sinoite (disilicon dinitride oxide), point defect Sb_Si, net spin 1 μB at charge 0 and 0 μB at charge -1 | r²SCAN + one-dimensional multiphonon theory with HSE06 coupling (remark: other routes probably dominate; such values missed their lab check badly, and real capture can be far faster) | direct NMP hole capture cross section, 300 K, charge state -1 5.8e-17 cm²
1L-WSe2, one impact of a neutral 5 eV H atom, incident along the normal, on a line that passes 0.51 Å from Se at the top and 1.48 Å from W 1.7 Å below the top, slab at 0 K | r²SCAN molecular dynamics (remark: not checked against measurements; one trajectory, not a mean) | number of substrate bonds left broken 0.00
aqueous-phase oxidation of GeH2(SiH3)-SiH3 (a model cluster for SiGe) with H2O2 at the Ge-Si bond, 1 further explicit water, etchant at 1 mol/L, multistep oxidation | ωB97M-V/SMD//B3LYP-D4 (remark: this method missed its lab check; ωB97M-V's barriers for Ge and SiGe are far above those from measured etch rates) | ΔG‡ at 25 °C (maximum rise in G from the reactants or any prior minimum) 140.3 kJ mol⁻¹ | decadic logarithm of the Eyring–Polanyi rate per bond in s⁻¹ at 25 °C with etchant at 1 mol dm⁻³ -11.8 | log10 of the dilute-limit bimolecular TST rate constant per bond in M⁻¹ s⁻¹ at 25 °C -11.8
zirconium disilicide (ZrSi2) in Cmcm, #63, point defect Pd_i | RPBE on r²SCAN geometries (remark: not checked against measurements) | dissolution energy of Pd, referenced to bulk Pd -0.08 eV